At the LDA on r2SCAN+rVV10 geometries level, a free-standing (110) film of 6 cation layers cut from rutile (P42/mnm) GeO2 (2×1 cell, bare, doped with 2 La for Ge and 1 O vacancy per 36 Å² cell, dopants in the second cation layer) (remark: the same calculation in r2SCAN+rVV10 missed its lab check) shows a segregation energy from the film's middle (negative if favorable) of 0.118 eV per La.

According to r2SCAN with HSE06 band edges, Hf-site Re in ordered Hf0.5Zr0.5O2 (space group P-1, #2) (chemically ordered alloy, growth conditions giving the lowest formation energy, Δμ(Re) = 0 eV, Δμ(Hf) = -6.48 eV with respect to elemental Re and Hf) (remark: not checked against measurements) has a formation energy with Fermi level at valence band top (charge -3) of 15.42 eV and a formation energy with Fermi level in mid gap of 1.06 eV.

At the r2SCAN+rVV10 level, HfO2 in the tetragonal P42/nmc structure with Gd replacing 12.5% of the cations, charge-balanced by vacancies on 3.12% of the O sites (+2% biaxial strain relative to the polar phase's (111) plane, lowest-energy orientation for this phase, one Hf28Gd4O62 SQS cell) (remark: this method missed its lab check; the tetragonal cell is distorted, and is tetragonal only on average) shows an energy relative to the polar Pca21 film of -19.4 meV per formula unit.

At the RPBE//rev-vdW-DF2 level, the reaction AlH(dmap)* → Al(dmap)* + H* on Al/Cu-terminated θ-CuAl2(101) (dmap: 1-dimethylamino-2-propoxide) shows an activation barrier from the adsorbed reactant of 0.48 eV.

According to transition-state theory with Eckart tunneling on r2SCAN-D4//ωB97X-D3(BJ), the gas-phase abstraction Sc(MeCp)3 + OH → Sc(cyclo[C(CH2)CHCHCHCH])(MeCp)2 + H2O (remark: not checked against measurements; in ωB97M-V at 300 °C it's limited by collisions, so only an upper bound; overstated, as the saddle lies below the reactants) has a log10 of the rate constant in cm³ molecule⁻¹ s⁻¹ (100 °C, high-pressure limit) of -9.3, a log10 of the rate constant in cm³ molecule⁻¹ s⁻¹ (200 °C, high-pressure limit) of -9.2, a log10 of the rate constant in cm³ molecule⁻¹ s⁻¹ (300 °C, high-pressure limit) of -9.2 and a log10 of the rate constant in cm³ molecule⁻¹ s⁻¹ (400 °C, high-pressure limit) of -9.1.

At the DFT (r2SCAN) level, B-site Mn in c-boron monoarsenide (spin magnetic moments of 4 and 5 μB in charge states 0 and -1, respectively) (remark: such values missed their lab check) shows an emission width at 0 K (electron capture at charge 0) of 0.10 eV and an emission width at 0 K (hole capture at charge -1) of 0.07 eV.

At the r2SCAN ΔSCF on r2SCAN+rVV10 geometries level, a C atom (bonded to 3 H and N; one of 4 alike) of intact adsorbed Mo(NtBu)2(NMe2)2 on bare (110)-oriented molybdenum surface (0.65 nm⁻² coverage) (remark: its lab check passed, but had no case like this; at best metastable, as a reacted form is lower) shows a core-level C 1s binding energy (from the Fermi level, calibrated to one measured line) of 285.46 eV.

At the r2SCAN+rVV10 on r2SCAN geometries level, one impact of a neutral 25 eV H atom on hydrogen-terminated silicon (100) in the 2×1 reconstruction (one H at each end of every dimer) (θ = 0°, impact point 0.1 Å from the uppermost Si atom, impact parameter 0.58 Å to an H at +1.4 Å and 0.10 Å to an Si at 0 Å relative to the top, T_s = 0 K, at the instant of maximum projectile force) (remark: not checked against measurements; the pseudopotentials make the closest collision's repulsion too low; one trajectory, not a mean) shows a potential energy (relative to the slab at rest and the projectile far away) of 20.71 eV.

According to rev-vdW-DF2 on r2SCAN+rVV10 geometries, single Ca atom on freestanding 1T-SnS2 monolayer with two S vacancies at nearest sites on opposite faces (remark: the same calculation in r2SCAN+rVV10 missed its lab check) has a binding energy (at its deepest site, against the free atom, positive if bound) of 4.53 eV and an energy relative to an adatom on the pristine sheet (at its deepest site) of -0.63 eV.

At the r2SCAN with a full core hole level, a hydroxyl's O at interstitial H (charge +1) in amorphous Ga2O3 (remark: such values missed their lab check; a learned potential made the glass; some sites include a lasting rearrangement of the glass) shows a shift of the onset of the O K-edge absorption (relative to the same atom without the defect, mean over 31 sites) of 1.72 eV, a shift of the onset of the O K-edge absorption (relative to the same atom without the defect, lowest of 31 sites) of 0.84 eV, a shift of the onset of the O K-edge absorption (relative to the same atom without the defect, highest of 31 sites) of 2.73 eV, a scatter (1σ) of the shift of the onset of the O K-edge absorption (over 31 sites) of 0.51 eV, a shift of the onset of the O K-edge absorption (relative to the same atom without the defect, mean over the 26 sites where it's bonded to 2 Ga) of 1.75 eV and a shift of the onset of the O K-edge absorption (relative to the same atom without the defect, mean over the 5 sites where it's bonded to 3 Ga) of 1.53 eV.

According to harmonic transition-state theory on RPBE//rev-vdW-DF2, H2* dissociation to 2 H* on NH/Ir(111) at a coverage of 7.8 NH/nm² (supercell area of 1.03 nm²) (remark: the layer has a lower arrangement that the search missed; the barrier may be too high, as the path starts above the reactants' lowest state; counts from the reactant's rearranged layer; the top may be too high, as its layer is in a higher form than the reactant's; the saddle is mainly another motion than the bond's breaking) has a log10 of the reaction probability per collision from the gas (300 °C, if the layer doesn't block it) of -5.9.

At the RPBE//r2SCAN+rVV10 level, the reaction O-H* + BCl3 → O-BCl2* + HCl (first ligand exchange) on chlorinated α-Al2O3(0001), with 5.1 terminal Cl and 5.1 bridging OH per nm² (1.37 nm² cell) (remark: not checked against measurements; other bonds change too) shows a reaction energy (from the separated reactants to the separated products) of 1.94 eV, a reaction energy (from the separated reactants to the adsorbed products, before desorption) of 1.96 eV and a desorption energy of the gaseous product of -0.02 eV.